Calculated properties

PBEsol+DMFT run on YNiGe [P63/mmc] finished: largest lasting magnetic moment of any d shell in the paramagnetic regime = 0.080 μ_B, maximum short-time (τ = 0) d-shell moment = 1.016 μ_B, mass enhancement m*/m = 1.218
PBEsol+DMFT run on YFe2C6 [P6/mmm, no. 191], lattice parameters set to YFe2O6 values finished: largest lasting magnetic moment of any d shell in the paramagnetic regime = 2.028 μ_B, maximum short-time (τ = 0) d-shell moment = 2.604 μ_B
PBEsol+DMFT run on orthorhombic MnCoSi, (001) biaxial strain, ε∥ = +3%, ε⊥ = 0 finished: largest lasting magnetic moment of any d shell in the paramagnetic regime = 2.944 μ_B, maximum short-time (τ = 0) d-shell moment = 3.236 μ_B
PBEsol+DMFT run on FeCo2Ir2ZnGa2 [P4mm, no. 99] finished: largest lasting magnetic moment of any d shell in the paramagnetic regime = 2.698 μ_B, maximum short-time (τ = 0) d-shell moment = 2.881 μ_B
PBEsol+DMFT run on ScIrCoGe [F-43m, no. 216] finished: largest lasting magnetic moment of any d shell in the paramagnetic regime = 0.836 μ_B, maximum short-time (τ = 0) d-shell moment = 1.539 μ_B, mass enhancement m*/m = 2.630
PBEsol+DMFT run on Sr2RhCoSi2 [P-4m2, no. 115] finished: largest lasting magnetic moment of any d shell in the paramagnetic regime = 0.067 μ_B, maximum short-time (τ = 0) d-shell moment = 1.367 μ_B, mass enhancement m*/m = 1.083
PBEsol+DMFT run on Ag2FeCuP2O8 [P-4], +3% uniaxial strain along [001], other dimensions held finished: largest lasting magnetic moment of any d shell in the paramagnetic regime = 3.829 μ_B, maximum short-time (τ = 0) d-shell moment = 3.852 μ_B
PBEsol+DMFT run on MoMn3Te8 [R-3m, no. 166] finished: largest lasting magnetic moment of any d shell in the paramagnetic regime = 3.088 μ_B, maximum short-time (τ = 0) d-shell moment = 3.324 μ_B
PBEsol+DMFT run on Ba2CoCuN [P4/mmm, no. 123], lattice parameters set to Ba2CoAuN values finished: largest lasting magnetic moment of any d shell in the paramagnetic regime = 1.150 μ_B, maximum short-time (τ = 0) d-shell moment = 1.828 μ_B, mass enhancement m*/m = 2.998
PBEsol+DMFT run on CoFe3N4 [Pc, no. 7] finished: largest lasting magnetic moment of any d shell in the paramagnetic regime = 0.288 μ_B, maximum short-time (τ = 0) d-shell moment = 1.861 μ_B, mass enhancement m*/m = 1.403
PBEsol+DMFT run on PbTi2ZrO6 [Fm-3m, no. 225], at p = 8 GPa finished: largest lasting magnetic moment of any d shell in the paramagnetic regime = 0.041 μ_B, maximum short-time (τ = 0) d-shell moment = 1.178 μ_B, mass enhancement m*/m = 1.016
PBEsol+DMFT run on VPt2SSe5 [P3m1], on the lattice of TaPt2SSe5 finished: largest lasting magnetic moment of any d shell in the paramagnetic regime = 1.414 μ_B, maximum short-time (τ = 0) d-shell moment = 2.174 μ_B, mass enhancement m*/m = 2.072